First-principles data

Within HSE06, W2BaCs2O8 (#166) is found to have a computed lowest direct bandgap of 6.51 eV and a computed energy gap including spin-orbit interaction of 6.51 eV.

MgAs2Te2Se2 (#166) was studied in HSE06, where its computed lowest direct bandgap equals 0.97 eV.